Calculated properties

ZrPdGa in P-6m2 (on the lattice of NbPdGa) was studied in WC, where its mean Fermi speed equals 5.362 10⁵ m/s.
Within r2SCAN, SrSn2Bi in P4/mmm (remark: doubtful) is found to have a mean Fermi speed of 6.716 10⁵ m/s.
ordered BaGa0.5Al0.5 in R3m (+4.5% (0001) biaxial strain) was studied in LDA (VWN) (remark: doubtful), where its mean Fermi speed equals 2.417 10⁵ m/s.
NbGa in Cmcm (-1.5% (010) biaxial strain) was studied in TM, where its mean Fermi speed equals 4.702 10⁵ m/s, its energy difference ΔE with respect to the unstrained lattice equals 9.477 meV atom⁻¹ and its half-trace of the in-plane stress tensor (compression negative) equals -5.953 GPa.